Crystal & Space group & System & Theory & Remark & Result \\
\hline
TiCo2Pt & No. 123 & (001) plane strained biaxially by -2.25% & PBEsol+DMFT & - & largest long-lived d-shell local moment in the paramagnetic state 0.450 Bohr magnetons; highest instantaneous on-site magnetic moment of the d electrons 1.594 Bohr magnetons; quasiparticle mass enhancement 1/Z 1.754 \\
WMo3S6Te2 & No. 156 & - & PBEsol+DMFT & - & largest long-lived d-shell local moment in the paramagnetic state 0.010 Bohr magnetons; highest instantaneous on-site magnetic moment of the d electrons 1.755 Bohr magnetons \\
TiCo2Ge & I4/mmm & - & PBEsol+DMFT & - & largest long-lived d-shell local moment in the paramagnetic state 0.489 Bohr magnetons; highest instantaneous on-site magnetic moment of the d electrons 1.437 Bohr magnetons; quasiparticle mass enhancement 1/Z 1.872 \\
ZrV2B6 & No. 191 & - & PBEsol+DMFT & - & largest long-lived d-shell local moment in the paramagnetic state 0.266 Bohr magnetons; highest instantaneous on-site magnetic moment of the d electrons 1.803 Bohr magnetons; quasiparticle mass enhancement 1/Z 1.255 \\
Mn8CN & No. 225 & - & PBEsol+DMFT & - & largest long-lived d-shell local moment in the paramagnetic state 3.899 Bohr magnetons; highest instantaneous on-site magnetic moment of the d electrons 3.987 Bohr magnetons \\
CrSnO2 & No. 194 & - & PBEsol+DMFT & - & largest long-lived d-shell local moment in the paramagnetic state 2.938 Bohr magnetons; highest instantaneous on-site magnetic moment of the d electrons 3.075 Bohr magnetons \\
Ba2RuInO6 & No. 225 & - & PBEsol+DMFT & not the ground state & largest long-lived d-shell local moment in the paramagnetic state 2.389 Bohr magnetons; highest instantaneous on-site magnetic moment of the d electrons 2.701 Bohr magnetons \\
La2Pd2O3N & Fmmm & - & PBEsol+DMFT & - & largest long-lived d-shell local moment in the paramagnetic state 0.143 Bohr magnetons; highest instantaneous on-site magnetic moment of the d electrons 0.930 Bohr magnetons; quasiparticle mass enhancement 1/Z 1.367 \\
V2CN & No. 156 & - & PBEsol+DMFT & - & largest long-lived d-shell local moment in the paramagnetic state 0.472 Bohr magnetons; highest instantaneous on-site magnetic moment of the d electrons 1.802 Bohr magnetons; quasiparticle mass enhancement 1/Z 1.360 \\
Ni6GaAs & No. 123 & - & PBEsol+DMFT & - & largest long-lived d-shell local moment in the paramagnetic state 0.118 Bohr magnetons; highest instantaneous on-site magnetic moment of the d electrons 1.012 Bohr magnetons; quasiparticle mass enhancement 1/Z 1.610 \\
ZrVSe2Te2 & No. 10 & - & PBEsol+DMFT & - & largest long-lived d-shell local moment in the paramagnetic state 1.343 Bohr magnetons; highest instantaneous on-site magnetic moment of the d electrons 2.203 Bohr magnetons; quasiparticle mass enhancement 1/Z 2.367 \\
Ta2CoRu5 & I4/mmm & - & PBEsol+DMFT & - & largest long-lived d-shell local moment in the paramagnetic state 0.357 Bohr magnetons; highest instantaneous on-site magnetic moment of the d electrons 1.541 Bohr magnetons; quasiparticle mass enhancement 1/Z 1.281 \\
SrCaTi2N4 & No. 99 & - & PBEsol+DMFT & - & largest long-lived d-shell local moment in the paramagnetic state 0.051 Bohr magnetons; highest instantaneous on-site magnetic moment of the d electrons 1.357 Bohr magnetons \\
Cs3NbSeTe3 & No. 160 & - & PBEsol+DMFT & - & largest long-lived d-shell local moment in the paramagnetic state 0.022 Bohr magnetons; highest instantaneous on-site magnetic moment of the d electrons 1.698 Bohr magnetons \\
Mo2Fe & No. 164 & pressure: 2.5 GPa & PBEsol+DMFT & - & largest long-lived d-shell local moment in the paramagnetic state 1.726 Bohr magnetons; highest instantaneous on-site magnetic moment of the d electrons 2.277 Bohr magnetons \\
Ni5Cd & P4/mmm & - & PBEsol+DMFT & - & largest long-lived d-shell local moment in the paramagnetic state 0.371 Bohr magnetons; highest instantaneous on-site magnetic moment of the d electrons 1.039 Bohr magnetons; quasiparticle mass enhancement 1/Z 2.345 \\